Calculated properties

Compound & Symmetry & System & Method & Remark & ΔBE(Ge 2p) vs. defect-free bulk [eV] \\
\hline
α-quartz GeO2 & P3121 & vacancy of O next to a vacancy of O, charge 0, atom: Ge with 3 O at 1.77 Å and 1 Ge at 2.49 Å, 1.5 Å from the defect & PBEsol ΔSCF on r2SCAN geometries & such values missed their lab check & -0.28 \\